DFT results

r2SCAN with spin-orbit coupling run on monoclinic Be2B2O5 (#5) finished: r2SCAN spin splitting at the valence band maximum = 2 meV, spin splitting at the bottom of the conduction band with the r2SCAN meta-GGA = 0.000 meV, r2SCAN k-linear spin-splitting coefficient at the CBM = 0.00 eV Å, r2SCAN Rashba fraction of the CBM spin texture = 0.00 %, valley splitting energy at the top of the valence band with the r2SCAN meta-GGA = 2 meV